Calculated properties

compound; system; method; remark; result
the reaction AlH(CH3)2Cl* → Al(CH3)2Cl* + H* on Al/Cu-terminated θ-CuAl2(101); -; optB88-vdW//rev-vdW-DF2; "this method puts whole depositions too far uphill; a bond is so stretched that an adsorbate may be little more than its pieces"; reaction energy at infinite separation of the adsorbed species -0.20 eV
otherwise clean Si(001)-2×1, strained by −1.5% in its plane; "reaction SiH3* → SiH2* + H* (decomposition of an adsorbed fragment; the group's H moves to a surface Si atom that is three or more bonds from its site, and its Si atom bonds to a surface Si atom that is two bonds from its site) at the two atoms of one dimer (Si-SiH3 and Si-H), 2.29 nm² cell"; RPBE//r2SCAN+rVV10; "not checked against measurements; a bare dimer is flat rather than buckled in some state"; "reaction energy -0.23 eV; reaction energy for forming the product at the most favorable site found -0.70 eV"
Si(001)-2×1 topped by a layer of Ge and otherwise clean; "reaction BCl* → B* + Cl* (decomposition of an adsorbed fragment; the group's Cl moves to a surface Ge atom that is two bonds from its site) bridging the two atoms of one dimer (Ge and Ge), simulation cell of area 2.36 nm²"; r2SCAN+rVV10; "not checked against measurements; the reference surface isn't in its lowest form"; reaction energy (to the product, at the best site found) 0.24 eV
reaction HI* → H* + I* on Ir(111) precovered with 1.9 (MeCp) per nm²; A = 1.61 nm²; r2SCAN+rVV10//rev-vdW-DF2; not checked against measurements; reaction energy at infinite separation of the adsorbed species -1.97 eV